Relaxed structures from a DFT study of the Te vacancy at the Te core of the 30° Shockley partial in CdTe (F-43m)

They can include metastable forms and reference structures, such as a clean host or a free molecule. Learned potentials proposed many of the starting structures, and made any amorphous part.

The defect in the dipole's cell (Cd288Te287), relaxed in r2SCAN:
575
Lattice="24.8616 -22.7179 1.0841 23.4425 22.7179 -1.3517 0 0 18.5481" pbc="T T T"
Te 14.402 10.818 -0.656
Cd 33.175 11.849 -0.675
Te 30.516 10.877 -0.558
Te 19.812 7.057 -0.479
Te 27.887 7.079 -0.454
Cd 30.543 8.046 -0.532
Te 22.472 10.841 -0.485
Cd 17.087 11.762 -0.545
Cd 25.147 11.791 -0.491
Te 17.118 14.618 -0.546
Te 25.157 14.633 -0.468
Cd 19.806 15.556 -0.472
Cd 27.827 15.592 -0.523
Cd 27.963 4.247 -0.355
Cd 22.492 7.999 -0.444
Te 19.874 18.406 -0.391
Te 27.866 18.433 -0.427
Cd 22.56 19.372 -0.375
Te 30.873 -0.512 -0.129
Cd 25.515 0.463 -0.136
Cd 33.489 0.509 -0.126
Cd 31.1 -3.351 0.108
Te 33.913 -8.05 0.247
Te 36.617 -4.213 0.208
Cd 36.596 -7.093 0.33
Cd 15.14 -3.28 0.297
Cd 12.443 -7.18 0.539
Te 12.467 -4.354 0.526
Cd 39.325 -3.383 0.608
Te 9.737 -8.042 0.721
Cd 7.085 -3.326 0.79
Te 39.593 -0.505 0.904
Te 47.595 -0.501 0.86
Cd 44.942 0.469 0.915
Te 7.28 -0.48 0.952
Cd 4.606 0.483 1.074
Te 4.896 3.312 1.34
Cd 7.601 4.266 1.345
Cd 39.954 4.375 1.32
Te 39.93 7.181 1.402
Te 7.663 7.098 1.463
Cd 37.232 0.757 1.568
Te 37.254 3.515 1.635
Cd 10.384 7.958 1.597
Cd 34.537 8.12 1.622
Te 34.53 10.937 1.635
Te 13.108 3.174 1.652
Cd 13.066 11.793 1.651
Cd 15.806 4.194 1.807
Te 15.759 7.037 1.751
Te 31.9 7.112 1.784
Cd 18.449 7.978 1.834
Te 18.439 10.828 1.781
Te 26.491 10.849 1.827
Cd 21.121 11.772 1.832
Cd 29.161 11.794 1.766
Te 21.146 14.62 1.847
Te 29.139 14.631 1.797
Cd 14.052 0.532 1.94
Te 21.263 3.295 1.945
Cd 31.94 4.287 1.87
Te 23.855 7.069 1.88
Cd 26.526 8.013 1.862
Cd 23.825 15.574 1.856
Te 23.882 18.418 1.939
Cd 26.55 19.401 1.9
Te 29.311 3.288 1.97
Cd 23.937 4.232 1.976
Te 18.838 -0.486 2.238
Te 26.867 -0.495 2.19
Te 34.869 -0.505 2.204
Cd 21.498 0.473 2.18
Cd 29.521 0.461 2.175
Cd 24.399 -18.444 2.442
Te 24.377 -4.259 2.37
Te 32.491 -4.27 2.441
Cd 19.052 -3.306 2.429
Cd 27.052 -3.328 2.37
Te 21.72 -19.419 2.511
Te 24.471 -15.609 2.526
Cd 27.154 -14.658 2.505
Te 27.175 -11.819 2.522
Cd 29.86 -10.883 2.542
Te 21.783 -8.029 2.528
Te 29.848 -8.038 2.493
Cd 24.459 -7.094 2.476
Cd 35.184 -3.373 2.492
Cd 19.174 -14.619 2.616
Te 35.251 -11.896 2.643
Cd 21.824 -10.86 2.56
Cd 32.538 -7.128 2.553
Te 16.404 -4.309 2.59
Te 19.145 -11.797 2.655
Te 37.942 -8.06 2.661
Cd 16.423 -7.14 2.654
Cd 13.769 -10.865 2.839
Te 13.742 -8.039 2.899
Cd 40.638 -7.154 2.853
Te 40.695 -4.291 2.924
Cd 11.101 -4.068 2.89
Cd 8.356 -7.157 3.045
Cd 43.404 -3.366 3.013
Te 8.349 -4.3 3.13
Te 43.595 -0.517 3.221
Cd 40.979 0.513 3.228
Cd 8.038 0.716 3.338
Te 3.287 -0.478 3.4
Cd 0.624 0.482 3.449
Te 41.188 3.319 3.622
Te 9.002 3.308 3.679
Cd 38.588 8.113 3.732
Te 11.712 6.979 3.943
Te 35.902 7.215 3.932
Cd 11.816 4.12 3.986
Cd 35.858 4.415 3.966
Te 14.402 10.827 3.984
Cd 33.177 11.855 3.962
Cd 14.395 7.967 4.064
Cd 30.544 8.049 4.105
Te 30.518 10.88 4.082
Cd 17.089 11.768 4.094
Cd 25.148 11.789 4.149
Te 17.119 14.624 4.091
Cd 27.826 15.587 4.133
Te 17.193 3.271 4.172
Te 33.288 3.318 4.195
Te 19.815 7.053 4.162
Te 27.887 7.08 4.181
Cd 22.494 7.997 4.195
Te 22.473 10.839 4.152
Te 25.156 14.63 4.173
Cd 19.808 15.559 4.166
Te 19.874 18.409 4.247
Te 27.862 18.428 4.208
Te 25.303 3.292 4.304
Cd 19.885 4.208 4.252
Cd 27.961 4.248 4.28
Cd 22.561 19.374 4.266
Te 14.686 -0.523 4.484
Te 22.859 -0.487 4.495
Te 30.872 -0.511 4.508
Cd 17.392 0.446 4.506
Cd 25.518 0.465 4.495
Cd 33.488 0.51 4.511
Cd 28.409 -18.447 4.739
Te 28.418 -4.266 4.698
Cd 23.035 -3.317 4.687
Cd 31.101 -3.35 4.744
Te 25.72 -19.405 4.754
Cd 20.428 -18.435 4.837
Te 28.491 -15.608 4.819
Cd 23.15 -14.65 4.849
Cd 25.834 -10.875 4.839
Te 25.806 -8.037 4.798
Cd 20.442 -7.093 4.849
Cd 28.487 -7.108 4.805
Te 20.369 -4.262 4.755
Te 36.618 -4.214 4.844
Te 20.471 -15.605 4.927
Cd 31.178 -14.66 4.857
Te 23.153 -11.815 4.875
Te 31.213 -11.818 4.864
Cd 33.915 -10.915 4.948
Te 33.915 -8.053 4.879
Cd 15.031 -3.344 4.852
Cd 17.806 -10.868 4.985
Te 17.772 -8.043 4.973
Cd 36.597 -7.093 4.963
Te 15.123 -11.786 5.142
Cd 12.413 -7.109 5.25
Cd 39.326 -3.383 5.243
Te 12.373 -4.258 5.328
Te 9.729 -8.034 5.356
Cd 7.089 -3.352 5.517
Te 39.593 -0.505 5.539
Te 47.593 -0.499 5.49
Cd 44.94 0.469 5.548
Te 7.244 -0.505 5.693
Cd 4.58 0.492 5.749
Te 4.899 3.319 5.965
Cd 7.606 4.27 5.997
Cd 39.954 4.378 5.955
Te 39.93 7.183 6.037
Te 7.664 7.108 6.088
Cd 37.233 0.758 6.203
Te 37.254 3.516 6.271
Cd 10.381 7.977 6.255
Cd 34.536 8.125 6.259
Te 34.53 10.942 6.272
Cd 13.067 11.805 6.291
Te 13.157 3.252 6.354
Te 15.774 7.055 6.397
Te 31.9 7.113 6.421
Te 18.447 10.843 6.419
Cd 29.164 11.808 6.406
Te 29.161 14.642 6.441
Cd 15.854 4.207 6.493
Cd 31.939 4.288 6.506
Te 23.862 7.071 6.517
Cd 18.459 7.996 6.473
Cd 26.532 8.017 6.499
Te 26.497 10.853 6.465
Cd 21.13 11.78 6.47
Te 21.15 14.627 6.485
Cd 23.828 15.579 6.497
Te 21.27 3.297 6.587
Te 29.311 3.288 6.605
Cd 23.943 4.234 6.613
Te 23.887 18.422 6.577
Cd 26.562 19.394 6.551
Te 18.815 -0.479 6.801
Te 26.864 -0.494 6.824
Te 34.87 -0.504 6.84
Cd 13.336 0.44 6.803
Cd 21.482 0.469 6.778
Cd 29.519 0.461 6.812
Te 24.381 -4.259 7.012
Cd 18.997 -3.305 7.05
Cd 27.055 -3.327 7.007
Te 21.719 -19.42 7.146
Cd 24.398 -18.443 7.077
Cd 27.155 -14.657 7.137
Te 29.851 -8.037 7.128
Cd 24.461 -7.094 7.115
Te 32.493 -4.268 7.075
Cd 35.186 -3.372 7.128
Te 24.472 -15.609 7.16
Te 27.178 -11.818 7.156
Cd 21.827 -10.859 7.199
Cd 29.862 -10.882 7.178
Te 21.784 -8.029 7.168
Cd 32.54 -7.125 7.185
Te 16.337 -4.261 7.196
Cd 19.175 -14.619 7.255
Te 35.251 -11.88 7.278
Te 19.149 -11.798 7.296
Te 37.943 -8.049 7.299
Cd 16.42 -7.087 7.282
Cd 13.77 -10.86 7.469
Te 13.754 -8.036 7.539
Cd 40.641 -7.149 7.491
Te 40.696 -4.286 7.561
Cd 8.388 -7.134 7.699
Cd 43.405 -3.363 7.651
Cd 10.998 -3.237 7.666
Te 8.386 -4.305 7.806
Te 43.597 -0.514 7.858
Cd 40.98 0.512 7.863
Cd 8.636 0.561 7.963
Te 3.263 -0.481 8.051
Cd 0.608 0.486 8.086
Te 11.153 -0.532 8.207
Te 41.188 3.318 8.256
Te 8.955 3.363 8.33
Cd 38.589 8.118 8.367
Cd 11.713 4.148 8.624
Cd 35.859 4.417 8.602
Te 11.719 7.019 8.588
Te 35.903 7.217 8.567
Te 14.408 10.845 8.622
Cd 33.175 11.851 8.605
Cd 14.401 7.986 8.705
Cd 30.543 8.049 8.743
Te 30.517 10.879 8.719
Cd 17.096 11.778 8.733
Te 17.123 14.633 8.729
Te 17.245 3.291 8.832
Te 33.288 3.319 8.831
Te 19.833 7.08 8.8
Te 27.887 7.08 8.82
Cd 22.513 8.013 8.833
Te 22.484 10.854 8.79
Cd 25.159 11.802 8.787
Te 25.17 14.642 8.81
Cd 19.812 15.565 8.805
Cd 27.841 15.607 8.769
Te 25.305 3.293 8.942
Cd 19.915 4.241 8.902
Cd 27.963 4.247 8.917
Te 19.876 18.414 8.884
Te 27.887 18.444 8.855
Cd 22.564 19.378 8.903
Te 14.938 -0.514 9.082
Te 22.836 -0.479 9.112
Te 30.875 -0.512 9.141
Cd 25.501 0.463 9.123
Cd 33.49 0.511 9.146
Cd 17.56 0.471 9.166
Te 28.421 -4.267 9.335
Cd 23.015 -3.309 9.315
Te 25.72 -19.402 9.387
Cd 28.411 -18.441 9.369
Te 25.811 -8.038 9.434
Cd 28.491 -7.108 9.442
Te 20.347 -4.249 9.369
Cd 31.104 -3.352 9.382
Cd 20.428 -18.436 9.473
Te 28.491 -15.602 9.452
Cd 23.154 -14.652 9.486
Cd 31.181 -14.661 9.49
Te 23.158 -11.817 9.511
Te 31.214 -11.815 9.499
Cd 25.839 -10.876 9.477
Te 33.914 -8.039 9.516
Cd 20.433 -7.08 9.481
Te 36.619 -4.209 9.482
Cd 15.002 -3.309 9.539
Te 20.475 -15.606 9.562
Cd 17.802 -10.852 9.615
Cd 33.91 -10.897 9.581
Te 17.762 -8.026 9.597
Cd 36.599 -7.088 9.603
Te 15.122 -11.782 9.775
Cd 12.409 -7.099 9.878
Te 12.371 -4.289 9.925
Cd 39.327 -3.38 9.881
Te 9.735 -8.046 10.004
Cd 7.107 -3.269 10.137
Te 47.59 -0.496 10.133
Te 39.595 -0.503 10.177
Te 7.235 -0.436 10.249
Cd 44.938 0.471 10.188
Cd 4.592 0.513 10.376
Te 4.876 3.34 10.608
Cd 7.579 4.287 10.644
Cd 39.955 4.373 10.59
Te 7.656 7.127 10.732
Te 39.933 7.178 10.668
Cd 37.232 0.757 10.84
Te 13.131 3.214 10.945
Te 37.254 3.515 10.907
Cd 10.365 8.017 10.876
Cd 34.539 8.12 10.897
Te 34.535 10.936 10.911
Cd 13.072 11.809 10.933
Te 15.773 7.051 11.031
Cd 29.173 11.823 11.042
Cd 15.802 4.197 11.107
Cd 31.94 4.288 11.143
Te 31.901 7.112 11.058
Cd 18.457 7.994 11.11
Cd 26.538 8.027 11.138
Te 18.447 10.843 11.057
Te 26.506 10.863 11.103
Cd 21.129 11.783 11.106
Te 21.153 14.629 11.122
Te 29.177 14.657 11.075
Cd 23.832 15.583 11.131
Te 21.289 3.304 11.232
Te 29.312 3.288 11.243
Te 23.869 7.081 11.158
Te 23.887 18.425 11.214
Cd 26.561 19.403 11.179
Cd 13.478 0.365 11.309
Cd 23.958 4.244 11.255
Te 26.865 -0.493 11.447
Cd 21.526 0.476 11.439
Cd 29.52 0.46 11.443
Te 18.875 -0.477 11.495
Te 34.869 -0.504 11.477
Te 24.376 -4.258 11.635
Cd 27.05 -3.326 11.639
Cd 24.4 -18.442 11.713
Cd 24.46 -7.092 11.746
Te 32.492 -4.269 11.716
Cd 19.007 -3.306 11.691
Te 21.719 -19.417 11.784
Te 24.475 -15.607 11.799
Cd 27.16 -14.657 11.776
Te 27.18 -11.817 11.796
Cd 21.828 -10.859 11.831
Cd 29.866 -10.883 11.817
Te 21.785 -8.029 11.793
Te 29.851 -8.038 11.768
Cd 32.541 -7.127 11.829
Te 16.356 -4.268 11.841
Cd 35.185 -3.371 11.766
Cd 19.177 -14.619 11.888
Te 19.149 -11.797 11.922
Te 35.247 -11.847 11.915
Te 37.946 -8.044 11.938
Cd 16.421 -7.087 11.922
Cd 13.772 -10.861 12.107
Cd 40.643 -7.146 12.129
Te 13.758 -8.042 12.169
Te 40.697 -4.283 12.199
Cd 8.397 -7.084 12.323
Cd 43.406 -3.361 12.289
Cd 11.112 -3.277 12.286
Te 8.438 -4.26 12.413
Te 43.596 -0.512 12.498
Cd 40.979 0.515 12.503
Cd 8.559 0.547 12.558
Te 3.271 -0.474 12.682
Te 11.16 -0.486 12.704
Cd 0.616 0.486 12.727
Te 41.189 3.322 12.896
Te 8.95 3.348 12.952
Cd 38.592 8.099 13
Cd 11.707 4.195 13.194
Cd 35.858 4.41 13.24
Te 11.706 7.05 13.202
Te 35.903 7.21 13.206
Cd 33.178 11.857 13.235
Cd 14.402 7.974 13.341
Te 14.409 10.836 13.261
Te 17.231 3.291 13.445
Te 19.826 7.075 13.439
Cd 30.547 8.053 13.379
Te 22.481 10.853 13.427
Te 30.519 10.882 13.355
Cd 17.094 11.775 13.371
Cd 25.156 11.801 13.422
Te 17.123 14.629 13.366
Te 25.17 14.641 13.446
Cd 19.811 15.562 13.441
Cd 27.841 15.606 13.397
Te 33.287 3.316 13.468
Cd 19.907 4.236 13.533
Te 27.891 7.085 13.457
Cd 22.505 8.012 13.471
Te 19.875 18.412 13.522
Te 27.89 18.442 13.48
Cd 22.562 19.377 13.538
Te 25.314 3.297 13.584
Cd 27.969 4.252 13.556
Te 14.903 -0.496 13.753
Te 22.885 -0.483 13.758
Te 30.868 -0.511 13.779
Cd 17.528 0.482 13.815
Cd 25.539 0.468 13.763
Cd 33.485 0.508 13.784
Te 25.713 -19.4 14.029
Cd 28.4 -18.433 14.013
Te 20.368 -4.263 14.001
Te 28.415 -4.266 13.969
Cd 31.098 -3.351 14.018
Cd 23.031 -3.314 13.951
Cd 20.43 -18.433 14.111
Te 28.492 -15.596 14.097
Cd 31.184 -14.656 14.14
Cd 23.154 -14.649 14.123
Te 23.155 -11.814 14.149
Te 31.214 -11.812 14.144
Cd 25.837 -10.875 14.114
Te 25.805 -8.036 14.07
Cd 20.442 -7.091 14.114
Cd 28.487 -7.108 14.079
Te 36.618 -4.209 14.12
Te 20.473 -15.603 14.2
Cd 17.807 -10.867 14.248
Cd 33.913 -10.904 14.237
Te 17.776 -8.044 14.224
Te 33.914 -8.043 14.16
Cd 36.598 -7.088 14.242
Cd 15.025 -3.278 14.167
Te 15.131 -11.803 14.402
Cd 12.408 -7.103 14.498
Cd 39.327 -3.381 14.519
Te 9.733 -8.038 14.629
Te 12.399 -4.29 14.587
Cd 7.117 -3.289 14.731
Te 39.594 -0.503 14.815
Te 47.592 -0.496 14.772
Cd 44.94 0.471 14.827
Te 7.248 -0.456 14.888
Cd 4.605 0.511 15.003
Cd 12.548 0.3 15.182
Te 4.88 3.336 15.242
Cd 39.955 4.375 15.231
Cd 7.592 4.267 15.268
Te 39.93 7.181 15.313
Te 7.663 7.109 15.375
Cd 37.232 0.756 15.478
Te 13.055 3.16 15.489
Te 37.255 3.514 15.546
Cd 10.382 7.972 15.538
Cd 34.536 8.118 15.533
Te 34.53 10.933 15.545
Cd 13.066 11.802 15.566
Cd 15.766 4.098 15.733
Te 15.746 6.978 15.662
Te 31.899 7.109 15.695
Cd 18.42 7.961 15.744
Te 18.434 10.816 15.692
Te 26.501 10.86 15.739
Cd 21.115 11.767 15.743
Cd 29.168 11.817 15.677
Te 29.172 14.651 15.709
Cd 31.94 4.285 15.781
Te 23.865 7.079 15.793
Cd 26.536 8.024 15.774
Te 21.145 14.616 15.758
Cd 23.822 15.575 15.764
Te 23.885 18.418 15.849
Cd 26.56 19.391 15.801
Te 21.282 3.302 15.866
Te 29.312 3.287 15.882
Cd 23.951 4.243 15.891
Te 18.923 -0.494 16.092
Te 26.865 -0.493 16.103
Te 34.867 -0.505 16.114
Cd 21.56 0.478 16.067
Cd 29.52 0.46 16.087
Te 24.378 -4.258 16.28
Cd 19.015 -3.322 16.311
Cd 27.052 -3.326 16.279
Te 21.719 -19.417 16.423
Cd 24.399 -18.443 16.356
Te 24.473 -15.607 16.438
Cd 27.158 -14.658 16.419
Te 27.177 -11.818 16.435
Te 21.78 -8.027 16.439
Te 29.848 -8.037 16.405
Cd 24.457 -7.093 16.386
Te 32.49 -4.268 16.352
Cd 35.183 -3.372 16.403
Cd 19.175 -14.62 16.527
Cd 21.825 -10.857 16.47
Cd 29.862 -10.883 16.459
Cd 16.438 -7.105 16.545
Cd 32.538 -7.126 16.466
Te 16.372 -4.292 16.466
Te 35.25 -11.882 16.562
Te 19.147 -11.798 16.564
Te 37.943 -8.052 16.575
Cd 13.778 -10.901 16.733
Te 13.779 -8.084 16.766
Cd 40.64 -7.151 16.766
Te 40.696 -4.288 16.837
Cd 43.404 -3.364 16.926
Cd 11.04 -3.203 16.85
Cd 8.398 -7.109 16.956
Te 8.417 -4.28 17.036
Te 43.597 -0.514 17.135
Cd 8.694 0.459 17.145
Cd 40.98 0.513 17.141
Te 3.277 -0.484 17.307
Cd 0.619 0.484 17.365
Te 11.255 -0.511 17.506
Te 41.188 3.32 17.534
Te 8.928 3.288 17.589
Cd 38.589 8.112 17.645
Cd 11.681 4.062 17.774
Te 35.903 7.213 17.842
Cd 35.859 4.413 17.877
Te 11.72 6.948 17.853
Cd 14.391 7.955 17.954
Te 17.205 3.232 18.083
Te 33.288 3.318 18.107
Te 14.95 -0.588 18.176
Te 25.306 3.292 18.219
Cd 19.868 4.215 18.158
Te 22.854 -0.481 18.422
Cd 17.546 0.386 18.404
Te 20.36 -4.255 18.647
Te 28.417 -4.265 18.609
Cd 23.027 -3.312 18.592
Te 25.722 -19.404 18.669
Cd 20.428 -18.435 18.749
Cd 28.413 -18.446 18.652
Te 28.491 -15.607 18.737
Te 25.806 -8.037 18.708
Cd 28.486 -7.107 18.716
Te 20.472 -15.605 18.838
Cd 31.182 -14.668 18.771
Cd 23.151 -14.65 18.76
Te 23.153 -11.816 18.786
Te 31.213 -11.822 18.781
Cd 25.834 -10.875 18.751
Cd 20.437 -7.084 18.761
Cd 17.804 -10.864 18.889
Cd 33.912 -10.911 18.868
Te 17.767 -8.04 18.872
Te 15.122 -11.788 19.057
